First-principles data

DD-r2SCAN run on cubic Sc2O3 (space group Ia-3), Zr on Sc's site next to Zr on Sc's site, in its lowest form at each charge (remark: not checked against measurements) finished: acceptor ionization energy (0/-) = 6.14 eV, pressure coefficient of the (0/-1) transition level relative to the valence band maximum = 16 meV/GPa, d[EC − ε(0/-1)]/dP = -8 meV/GPa
PBEsol on r2SCAN geometries run on cubic tungsten mononitride (space group #221), beryllium dopant on a tungsten site, rich limits from the elemental reference phases or the onset of spontaneous vacancy formation, neglecting secondary compound phases (remark: not checked against measurements) finished: defect formation energy of dissolved Be, W-rich chemical potentials, bulk Be reference = 2.11 eV, defect formation energy of dissolved Be, N-rich chemical potentials, bulk Be reference = 1.01 eV
PBEsol ΔSCF on HSE06 geometries run on ZrO₂ on SiO₂ (both amorphous), O atom (bonded to 2 Si at 1.62 to 1.63 Å and 1 Zr at 2.73 Å; 3.8 Å from the defect's centre; 0.7 Å into the amorphous SiO2 from the interface) at interstitial H (charge -1; 0.4 Å into the amorphous SiO2 from the interface) in a stack (remark: atoms' shifts narrowly missed their lab check; one small model of the interface; includes a wider rearrangement of the stack) finished: XPS binding-energy shift of O 1s from the same atom's defect-free value = -0.67 eV, initial-state term of ΔEB(O 1s) relative to the same atom in the defect-free model = -0.75 eV, screening part of the defect-induced O 1s core-level shift (same atom, with vs. without the defect) = 0.08 eV
RPBE on r2SCAN geometries run on orthorhombic iridium monosilicide (space group #62), niobium diffusion via vacancies, substitutional on the Ir site, paired with an Ir vacancy, b < a < c setting (remark: not checked against measurements) finished: Eb(solute–vacancy), with Eb > 0 for attraction = 0.16 eV
BEEF-vdW on rescaled rev-vdW-DF2 geometries run on Rh in place of one Al atom in the top plane of the Al/Rh-terminated RhAl(110) surface (remark: the same calculation in rev-vdW-DF2 missed its lab check on pure metals) finished: substitution energy of Rh for Al relative to bulk Rh and bulk Al = 2.35 eV, solute segregation energy (zero at the corresponding site 4.3 Å deep, negative where this site is more stable) = -0.60 eV
r2SCAN+rVV10 run on Hf₀.₂₅Zr₀.₇₅O₂, tetragonal, S.G. P42/nmc, 3.12% of cation sites occupied by Ge, fully relaxed, single Zr₂₄Hf₇GeO₆₄ SQS (remark: this method missed its lab check) finished: energy above the polar orthorhombic phase (Pca2_1) = 9.7 meV per formula unit
r2SCAN meta-GGA run on Ga-Zn-O in the amorphous phase (Ga:Zn at. ratio 1:5), Ga atom (bonded to 4 O; 3.54 Å from the defect) at an O vacancy (charge +2; the missing O was bonded to 4 Zn; nearest metals Zn at 2.0 Å, Zn at 2.2 Å, Zn at 2.6 Å, Zn at 2.9 Å and Zn at 3.3 Å) (remark: such values missed their lab check; a learned potential made the glass) finished: ⁷¹Ga quadrupolar coupling constant C_Q = -15.1 MHz, quadrupole asymmetry parameter η = 0.47
r2SCAN+rVV10 run on α-cristobalite SiO₂(101) with 4.9 Q³ silanols/nm², Si atom (in C4H13N2O3Si; bonded to H and 2 N, and to O of the surface) of the adsorbed product of the step O-SiH(NMe2)2* + O3 → O-SiH(NMe2)(NMeCH2-OOOH)* (earlier: SiH(NMe2)3 binds at O-H and loses NMe2 as HNMe2), areal coverage of 0.61 per square nanometer (remark: the product may have lower forms) finished: interatomic distance between bonded Si and H atoms = 1.48 Å, minimum bond distance r_min(Si–N) = 1.72 Å, largest bond length d(Si–N) = 1.75 Å, adsorbate–surface Si–O bond length = 1.63 Å, height relative to the topmost heavy atom of the surface before adsorption = 1.6 Å
r2SCAN+rVV10 run on amorphous SiOₓ with x = 1.5 (modelled as Si44O66), one triplet O2 molecule, at one cell's lowest site, centred 2.99 Å from the nearest atom of the undisturbed glass, closest contact O to O 2.93 Å, at rest (remark: the glass is a bond-switching model; the search can miss sites where the gas takes an electron or reacts) finished: harmonic vibrational frequency of the guest's highest mode with the glass atoms frozen = 1630 cm⁻¹, harmonic vibrational frequency of the guest's 2nd highest mode with the glass atoms frozen = 110 cm⁻¹, 3rd highest guest harmonic frequency in the frozen-host approximation = 90 cm⁻¹, 4th highest harmonic frequency of the guest (host atoms fixed) = 60 cm⁻¹, 5th highest harmonic frequency of the guest (host atoms fixed) = 60 cm⁻¹, 6th highest harmonic frequency of the guest (host atoms fixed) = 40 cm⁻¹
HISS run on 4H-SiC (space group P63mc), Ga on Si's site next to a vacancy of Si, on the hexagonal site of Si and the quasi-cubic site of Si, net spin 3 μB at charge -2 and 2 μB at charge -3 (remark: the spin is unsure; the pair isn't bound at some charges; such values missed their lab check) finished: emission bandwidth at 0 K for hole capture by a center of charge -3 = 0.41 eV
r2SCAN meta-GGA run on amorphous InGaZnO_x (In/Ga/Zn molar ratio 2/1/1), In atom (neighbours O at 2.09, 2.12, 2.18 and 2.24 Å; H at 2.09 Å; nearest metal Zn at 3.11 Å; 2.09 Å from the defect) at an O vacancy with one H 2.0 Å away (charge 0; as H on metal; the missing O was bonded to 2 In and 2 Zn; the metals nearest to the vacant site are In at 2.1 Å, In at 2.2 Å, Zn at 2.2 Å, Zn at 2.4 Å and Zn at 3.4 Å) (remark: not checked against measurements; a learned potential made the glass; it may ionize in a larger cell; this method's Ga and In couplings were 30 to 70% too small in two measured radicals; the isotropic part lacks core polarization; this form is never the stable one in HSE06) finished: isotropic hyperfine interaction with the indium-115 nucleus = 601 MHz, weakest principal hyperfine coupling to the indium-115 nucleus = 571 MHz, principal ¹¹⁵In hyperfine coupling constant of intermediate magnitude = 575 MHz, largest-magnitude principal value of the ¹¹⁵In hyperfine tensor = 657 MHz
harmonic transition-state theory on r2SCAN+rVV10//rev-vdW-DF2 run on dissociation of adsorbed Ni(CH₂CHCH₂)₂ into Ni(CH₂CHCH₂)(CH₂CHCH)* and H* on the Al/Ni-terminated (110) surface of NiAl at a H precoverage of 10.7 nm⁻², slab area 0.94 × 10⁻¹⁴ cm² per cell (remark: the same calculation in rev-vdW-DF2 missed its lab check on clean surfaces' barriers; the layer rearranges into a higher form than its reference, and a lower one may exist; may be too fast, as any rise to the separated fragments isn't counted) finished: 200 °C forward rate constant, log10(k/s⁻¹) = 0.1, 300 °C forward rate constant, log10(k/s⁻¹) = 2.4, 400 °C forward rate constant, log10(k/s⁻¹) = 3.9, log10 of the reactive sticking coefficient at 300 °C, neglecting site blocking by the layer = -9.1
DFT (PBEsol) run on polar orthorhombic (Pca21) ZrO2, (011) film at -3% biaxial strain, lowest unconstrained path found for polarization reversal in 32 formula units (remark: not checked against measurements; the path passes a structure below both polar states) finished: ΔEsw (switching barrier) = 8.6 meV per formula unit
rev-vdW-DF2 run on Ti(CH3)Cl3 adsorbed on Al-terminated γ-TiAl(110) precovered with 8.8 Cl per nm², 1.37 nm² cell (remark: this method missed its lab check on clean surfaces; the surface itself rearranges; the layer rearranges into a lower form than its reference; an adsorbed state may be short-lived; the search may have missed a lower arrangement of the layer; may include a further rebuilding of the surface; the layer is metastable; it binds differently on the clean surface) finished: change in adsorption energy relative to the clean surface (positive = weaker binding) = 1.93 eV
detailed balance with unit sticking on RPBE//rev-vdW-DF2 run on AlBr3 adsorbed on Al-terminated D023-ZrAl3(110) (remark: the same calculation in rev-vdW-DF2 missed its lab check on binding energies) finished: log₁₀ of the desorption rate coefficient in s⁻¹ at 200 °C = 2.0, log₁₀ of the desorption rate coefficient in s⁻¹ at 300 °C = 4.5, log₁₀ of the desorption rate coefficient in s⁻¹ at 400 °C = 6.2
ωB97X-D3(BJ) run on the product complex of the gas-phase ligand exchange SiH2(OCH3)2 + AlH3 → SiH3OCH3 + AlH2(CH3O), singlet finished: entropy with respect to the infinitely separated reactants (298 K, 1 bar) = -157.9 J/(mol K), internuclear distance R(O–Al) of the additional bond between the two reactant fragments = 1.86 Å, Mayer bond order for the additional inter-reactant O-Al bond = 0.58, Hirshfeld fragment charge (first reactant) = 0.03 e
rev-vdW-DF2 with HSE06 band edges run on hawleyite (cadmium monosulfide), nickel interstitial, chemical potentials referenced to the elemental phases (remark: a lower state may be missing; not checked against measurements) finished: formation energy ΔEf with the Fermi level at the center of the bandgap = 1.30 eV, most stable charge state with the Fermi level at midgap = 1 e
transition-state theory on HSE06-D3(BJ)//r2SCAN+rVV10 with a ωB97M-V cluster correction run on Si(111) with hydrogen termination, reaction GeH3SiH3(g) + H* → SiH3* + GeH4(g) (exchange with a surface group; the molecule's Si atom gives one of its own H atoms to the leaving group, and takes the surface's) at a surface Si atom, simulation box cross-sectional area: 1.15 nm2 (remark: not checked against measurements) finished: log10(kf/s⁻¹) at 800 °C starting from the adsorbed pre-reaction complex = 3.4
PBE0-D3(BJ)//ωB97X-D3(BJ) run on gas-phase ligand exchange Rh(acac)(cod) + Al(CH3)2Cl → Rh(cod)Cl + Al(acac)(CH3)2, acac: acetylacetonate, cod: 1,5-cyclooctadiene (remark: not checked against measurements) finished: enthalpy change at 298 K from the separated reactants to the singlet activated complex of step 2 of 2 = -76.2 kJ/mol
r2SCAN+rVV10 run on bare GaAs(110) surface, reaction PH3(g) → PH2* + H* (dissociative adsorption; PH2 goes to the Ga atom and H to the Sb atom) at two bonded surface atoms (bare Ga and bare Sb), slab model with a 1.35 nm² lateral cell finished: TS distance between the P and Ga atoms that become bonded = 2.46 Å, TS distance between the H and Sb atoms that become bonded = 2.07 Å, TS bond length of the P–H bond that is cleaved = 1.98 Å, lower bound on ν‡ (imaginary mode, absolute value) = 661 cm⁻¹
PBEsol on HSE06 geometries run on h-boron nitride (space group #194), complex formed by a beryllium dopant on a boron site and a carbon dopant on a boron site, at the measured lattice, charge -1, spin 1/2, about Cs symmetry, nucleus: B with 3 N at 1.41 to 1.48 Å, 2.47 Å from the atom with the most spin finished: isotropic ¹¹B hyperfine coupling constant = 3.67 MHz, b(¹¹B) (A∥ = a + 2b) = 5.31 MHz, e²qQ/h for ¹¹B = 2.89 MHz, Voronoi spin population of the atom = 0.077 electrons
PBE0-D3(BJ)//ωB97X-D3(BJ) run on the gas-phase ligand exchange Ni(CH3)Cl + Al(CH3)3 → Ni(CH3)2 + Al(CH3)2Cl (remark: not checked against measurements; a ground state's spin is unsure) finished: ΔH_rxn at 298 K = -2.1 kJ/mol
r2SCAN meta-GGA run on orthorhombic molybdenum hemicarbide (space group #60), manganese interstitial finished: q_Bader(Mn) = 0.07 e, Mn site moment, m(Mn) = 1.83 Bohr magnetons, relaxation volume = 12.4 Å3, nearest Mn–C separation = 2.17 Å, nearest Mn–Mo separation = 2.33 Å
ωB97X-D3(BJ) run on transition state of the gas-phase protolysis Pt(MeCp)(CH3)Cl2 + HCl → Pt(MeCp)Cl3 + CH4, step 2 of 2 on the singlet surface finished: imaginary frequency ν‡ (absolute value) = 97 cm⁻¹, internuclear distance R(Pt–H) of the additional bond between the two reactant fragments = 2.08 Å, Mayer bond order for the additional inter-reactant Pt-H bond = 0.16, Hirshfeld fragment charge (first reactant) = 0.59 e